First-principles data

Task: estimate the DFT (PBEsol) result for the band of the symmetric Ir-C stretch of CH bonded to two C and Ir (mixed with the skeletal bend at CH bonded to two C and Ir; one mode per cell) at the reacting site after the step O-H* + Ir(EtCp)(cod) → O-Ir(cod)* + EtCpH (cod = 1,5-cyclooctadiene) on Q³ α-cristobalite SiO2(101) surface (4.9 SiOH nm⁻²) (1.6 nm² surface cell) (remark: not checked against measurements; another conformer than in r2SCAN+rVV10; the product may have lower forms; rough, from few k-points).
Answer: sum of the two in-plane components of the infrared intensity per cell 9.4 km/mol

Task: estimate the RPBE ΔSCF on r²SCAN+rVV10 geometries result for a surface Ru atom (bonded to 9 Ru, and to N of the adsorbate; 0.1 Å above the adsorbate-free surface's top heavy atom) beside intact adsorbed HNEt2 on clean Ru(0001) surface (coverage = 0.99/nm2) (remark: its lab check passed, but had no case like this).
Answer: Ru 3d5/2 core-level binding energy relative to EF (calibrated against one experimental peak) 279.82 eV and EB(Ru 3d5/2) − EB(substrate Ru 3d5/2) -0.18 eV

Q: What does r2SCAN meta-GGA give for a vacancy–Sc defect pair (V(O)–Sc(Hf)) in monoclinic hafnium dioxide (3-fold Hf-coordinated O site, mean distance 2.08 Å, total magnetic moment 0 μB for q = +1 and 1 μB for q = 0, metastable configuration for q = 0) (remark: this method missed its lab check)?
A: The ε(0/1+) − Ev is 3.27 eV and the donor ionization energy (0/1+) is 1.31 eV.

Task: estimate the r2SCAN meta-GGA result for amorphous In-Ga oxide (In:Ga = 3:1) (defect-free) (remark: such values missed their lab check; a learned potential made the glass).
Answer: average magnitude of the ¹⁷O quadrupole coupling constant C_Q (mean of 8 melt-quenched structures) 3.46 MHz, mean absolute C_Q(¹⁷O), min. of 8 quenched samples 3.13 MHz, mean absolute C_Q(¹⁷O), max. of 8 quenched samples 3.68 MHz, 1σ of the mean absolute ¹⁷O C_Q over 8 quenched samples 0.18 MHz, gallium-71 mean absolute C_Q (average of 8 quenched samples) 16.2 MHz and mean size of the quadrupole coupling C_Q of ⁷¹Ga, lowest of 8 quenched samples 14.5 MHz

Q: What does DFT (PBEsol) give for the band of the antisymmetric Si-B stretch of BH2 bonded to two Si (mixed with the motion of the slab's own bonds; one mode per cell) at the reacting site after the step B2H6(g) → BH3* + BH3(g) (at the two atoms of one dimer (bare Si and bare Si)) on otherwise H-covered Si0.25Ge0.75(001)-2×1 (2.5 nm² cell) (remark: the product may have lower forms)?
A: The mean bond length ⟨r⟩ of the stretching bonds is 2.212 Å.

Task: estimate the rev-vdW-DF2 result for Al(CH3)ClI on Al/Cu-terminated η2-CuAl(001) (axis setting b < c < a) (remark: this method missed its lab check).
Answer: E_ads (negative if bound) -2.14 eV and formation energy w.r.t. Al(s) + CH4(g) + HCl(g) + HI(g) + H2(g) -3.55 eV

Q: What does HISS + transition-state theory with r²SCAN prefactors give for amorphous indium gallium zinc oxide (In:Ga:Zn = 2:3:1 in atomic ratio) with interstitial hydrogen (model 8 (174 atoms/cell)) (remark: a learned potential made the glass; the activation energy is too high, to judge by measurements)?
A: The log10 of the effective defect diffusivity in cm²/s at 100 °C, Fermi level at the conduction band minimum, including trapping at charge -1 is -20.6.

Task: estimate the r2SCAN meta-GGA result for an O atom (bonded to 1 Ga and 2 Zn; 3.25 Å from the defect) at interstitial H (charge -1; as a hydroxyl; nearest metals Zn at 2.2 Å, Zn at 2.3 Å, Zn at 2.4 Å, Zn at 2.5 Å and Zn at 2.8 Å) in amorphous Ga-Zn oxide (Ga:Zn = 1:1) (remark: not checked against measurements; a learned potential made the glass; metals trap two of the electrons; includes a lasting rearrangement of the glass; without the cell's charged background, about 0.2 eV higher per unit of positive charge; with the core hole its sign may differ).
Answer: initial-state O 1s core-level shift (CLS) from the mean O binding energy in the defect-free film -0.67 eV and initial-state O 1s core-level shift (CLS) from the same atom's binding energy in the pristine structure -0.18 eV

Task: estimate the r2SCAN meta-GGA result for Ge segregant at the O-terminated Rh(111)/SiO2(0001) coincidence interface (SiO2 as α-quartz) (substituting for Rh 1.4 Å from the interface plane, towards the SiO2, one solute atom per 0.81 nm², matched at 13:4 surface cells, rotated by 13.9°, SiO2 strained by -1.5% and -1.5%) (remark: not checked against measurements; an idealized interface, with no sites tried inside the SiO2; may depend strongly on the coverage).
Answer: ΔE_seg (bulk Rh substitutional reference, negative = exothermic segregation) -0.90 eV

Task: estimate the r²SCAN+rVV10 result for the short-circuited Pt/BaTiO3/Pt heterostructure (tetragonal P4mm film, all layers (001)-oriented) (17 cation planes, TiO2 termination, platinum (fcc) strained to fit the film, abrupt single-domain model, niobium replacing every outermost cation at the top interface, P directed toward the top, counting planes from the interface P points away from) (remark: not checked against measurements).
Answer: mean cation Bader charge q_Bader in cation plane 1 2.18 e, mean cation Bader charge q_Bader in cation plane 2 1.57 e, mean cation Bader charge q_Bader in cation plane 3 2.28 e, mean cation Bader charge q_Bader in cation plane 4 1.56 e, mean cation Bader charge q_Bader in cation plane 5 2.28 e and mean cation Bader charge q_Bader in cation plane 6 1.56 e

Task: estimate the LAK on r²SCAN geometries result for an O atom (bonded to 4 In; to 3 In without the defect; 3.67 Å from the defect) at an O vacancy holding one H (charge -1; as H on metal; the missing O was bonded to 2 In and 2 Zn; nearest metals Zn at 2.1 Å, Zn at 2.2 Å, In at 2.5 Å, In at 2.5 Å and In at 3.2 Å) in amorphous In-Zn oxide (In:Zn = 2:1) (remark: such values missed their lab check; a learned potential made the glass; the structure isn't a minimum in HSE06; it may ionize in a larger cell; metals trap two of the electrons, and in HSE06 such forms are almost never as stable as charge +1; includes a lasting rearrangement of the glass).
Answer: C_Q (e²qQ/h) of ¹⁷O 2.65 MHz

Task: estimate the r²SCAN+rVV10 result for the ClF3 + clean bixbyite Y2O3(111) system (coverage 0.52 per nm², reacted: split into F2Cl (on Y) and F (on Y), 1 Cl-F bond opened) (remark: the gap nearly closes, so it's sensitive to the cell and method).
Answer: net atomic (Bader) charge on the original adsorbate atoms -1.74 e, VL shift upon adsorption 0.57 eV and adsorbate spin magnetic moment from Hirshfeld partitioning (absolute value) 0.00 Bohr magnetons